| formula | space group | case | method | remark | formation energy from the elements [eV per atom] |
|---|---|---|---|---|---|
| Ni7Cu2 | P-62m | - | hybrid DFT (HSE06) | doubtful: it includes the strain energy of another functional's geometry | 0.03 |
| Hf2TiTe6 | C2/m | isolated sheet, 1 layer | HSE06+D3(BJ) | doubtful: it includes the strain energy of another functional's geometry | -0.71 |
| Ca4Mg4SiGe3 | I4mm | - | hybrid DFT (HSE06) | - | -0.55 |
| Ba2IrZnN | P4/mmm | - | PET-OMAD-S (machine-learned potential) | - | -0.39 |